| Compound | Space group | Functional | Remark | ω_max(Γ) [cm⁻¹] |
|---|---|---|---|---|
| BaCaPb | P4/nmm, #129 | N12 | without LO-TO splitting | 182 |